DFT results

| Formula | Space group | Case | Functional | Remark | ΔE‡_diss(H<sub>2</sub>*, r²SCAN) [eV] | r2SCAN transition-state energy for H<sub>2</sub> dissociation [eV] |
|---|---|---|---|---|---|---|
| AlGaMo | No. 153 | (0001)-oriented surface | DFT (r2SCAN) | on (0001), next to Mo | 0.16 | -0.31 |